Simulation summary

Compound & Symmetry & System & Method & Remark & Result \\
\hline
TaVN & P3m1 & Mo_Ta, 1 of 9 replaced & r2SCAN+SOC & - & DOS within ~0.4 eV of E_F 0.548 states/eV per atom \\
In₃Se₂S₂ & Imma & - & PET-MAD-S 1.6 (machine-learned potential) & - & volume per atom 26 A^3/atom \\
PtTeCl₂ & P-1 & - & vdW-DF2 & - & volume per atom 28 A^3/atom \\
Hf₂ZrNbN₄ & I-4m2 & - & r2SCAN+SOC & - & DOS within ~0.2 eV of E_F 0.370 states/eV per atom \\
In₄Te₂SeS & R3m & P_Te (site 2 of 2), 1 of 8 replaced & PBEsol+D3 & doubtful: it includes the strain energy of another functional's geometry & substitutional energy 1.0 eV \\
CoPTe & Pmn2₁ & neutral Te_P, 24-site supercell, all Δμ = 0 relative to the elemental phases & DFT-PBEsol & - & formation energy E_f 1.1 eV \\
ScRu2Ga2 & P4/mbm & neutral Sc vacancy, 30-atom cell & DFT (r2SCAN) & doubtful: the cell's symmetry or starting geometry may have kept it from a lower structure & average nearest-neighbor outward relaxation at the defect site -0.130 Å; largest host-atom relaxation distance 1.279 Å \\
LuCuSi(11-20) surface & P6₃/mmc & film thickness 4.1 Å & optB88-vdW & - & electron affinity χ 4.0 eV \\